[MS-PBEl] C2N2Te3 (Pnma): calculated direct band gap = 1.717 eV
[HSE06] MoCuCo (P2₁/m): calculated bandgap = 0.0 eV